Calculated properties

CsPdTe [C2/m, #12], (010) face, film thickness 6.9 Å by r2SCAN → VBM depth below vacuum 3.5 eV